DFT (r2SCAN) gives Ba₂MgS₂Br₂ [I4/mmm] (biaxial ε∥ = -1%, (100) plane) (remark: without LO-TO splitting) a highest zone-center phonon of 387 cm-1.